DFT results

HSEsol gives Cr2Cu2SbS6 in C2/m (all spins aligned parallel) a calculated bandgap of 0.54 eV.
PBEsol predicts that In4SnSb2Se in Ama2 has a calculated bandgap of 0.00 eV.
When PdP2 (C2/c) is measured, the band gap is 0.65 eV. r2SCAN gives palladium diphosphide in Pa-3 a calculated bandgap of 0.19 eV.
HSE03 predicts that Sn5SSe3Te in I4mm (under uniaxial strain of -2% in the [001] direction) (remark: doubtful: the gap is so narrow that the bands may be crossed or inverted) has a calculated bandgap of 0.05 eV.
AM05 predicts that BaRh3Cd2 in P6/mmm has a calculated bandgap of 0.00 eV.
GW (G0W0 from HSE06) predicts that BaSrCd4O6 in C2/m (on the lattice of BaSrCa4O6) has a calculated bandgap of 2.15 eV.
HSE06 predicts that LuI3O9 in P21/c has a calculated bandgap of 5.37 eV.
TPSS gives ZnBi2 in P-3m1 (shear strain of +5.4% between the [1-100] and [0001] directions) a calculated bandgap of 0.00 eV.